Computed values

We ran LDA (VWN) on a Ge-for-Si substitution (4-fold site) in CoNiSi<sub>4</sub> (cobalt nickel silicide) (space group R-3m) (25% Ge substitution) and found that its DOS within ~0.4 eV of E<sub>F</sub> is 0.222 states/eV per atom.
When the neutral P vacancy (site 3 of 3) in Ta<sub>2</sub>Nb<sub>3</sub>P<sub>5</sub> (tantalum niobium phosphide) (space group P-6m2) (30-atom simulation cell, with respect to the elemental phases) is calculated with AM05 (remark: doubtful: it includes the strain energy of another functional's geometry), the defect formation enthalpy ΔH<sub>f</sub> is 4.20 eV.
When a (001) thin film of PdAu intermetallic (roughly 12 Å in thickness, corresponding to a {111} face of the cubic parent) is calculated with PBEsol (remark: doubtful), the DOS within ~0.2 eV of E<sub>F</sub> is 0.806 states/eV per atom.
When a free-standing 2D crystal of BiSbSeTe<sub>2</sub> (space group C2/m) (3L) is calculated with PBE0@PBE, the theoretical E<sub>g</sub> (direct) is 0.924 eV.
When a (110) slab of RuCoGaAl intermetallic (space group P4mm) (6.3 Å thick film) is calculated with PBE, the WF is 4.77 eV.
We ran r2SCAN on rock-salt SnP (space group Fm-3m) (remark: doubtful) and found that its DOS within ~0.4 eV of E<sub>F</sub> is 0.291 states/eV per atom.
When the (010) surface of CoNiGeSi (space group Pmn21) (16.0 Å film) is calculated with PBE, the mean NN distance is 2.318 Å, the vertical distance between the film's topmost and bottommost nuclei is 15.18 Å and the minimum interatomic distance is 2.268 Å.
We ran PBE on a (100) slab of RuCuAl<sub>4</sub> intermetallic (space group I422) (6.0 Å thick film) and found that its surface energy γ is 1.61 J/m2.
When SrCaIr<sub>2</sub>O<sub>6</sub> (strontium calcium iridium oxide) (space group Amm2) is calculated with SevenNet-l3i5 (machine-learned potential), the G<sub>Hill</sub> is 61.27 GPa, the VRH Young's modulus is 161.6 GPa, the highest Γ-point phonon frequency of the simulation cell is 614.9 cm-1, the mixing enthalpy with respect to Cmcm CaIrO<sub>3</sub> and Cmcm SrIrO<sub>3</sub> is 6.585 meV/atom, the ν (Hill average) is 0.319 and the polycrystalline P-wave velocity is 5.269 km s⁻¹.
We ran PBE on Zn<sub>3</sub>CdSe<sub>4</sub> (zinc cadmium selenide) (space group P-43m) and found that its unit-cell parameter a is 5.853 Å, its mass density is 5.171 g/cm³, its mean NN distance is 2.518 Å and its mean bond length at the Zn site for 4-fold coordination is 2.499 Å.
When substitutional Hf in W (space group Im-3m) (1 in every 32 substituted) is calculated with r2SCAN, the energy of substitution is -0.13 eV.
We ran PBE+D3(BJ) on BiScSTe<sub>2</sub> (space group R3m) and found that its DOS within ~0.4 eV of E<sub>F</sub> is 0.287 states/eV per atom.
We ran PBE on a (10-10) slab of CrPtTe<sub>2</sub> (chromium platinum telluride) (space group P-3m1) (10.9 Å thick film) and found that its theoretical bandgap is 0.00 eV.
When a (110) slab of Fe<sub>2</sub>PtPd intermetallic (space group Pmmm) (4.3 Å thick film) is calculated with PBE (remark: doubtful: it includes the strain energy of another functional's geometry), the surface energy γ is 1.64 J/m2.
We ran SevenNet-l3i5 (machine-learned potential) on an Al-for-Co substitution in A15 V<sub>3</sub>Co (1 in every 8 substituted) and found that its energy of substitution is 0.34 eV.
When the (11-20) surface of TiSi3C4 (space group P3m1) (7.8 Å film) is calculated with HSE06, the theoretical E<sub>g</sub> (direct) is 1.636 eV.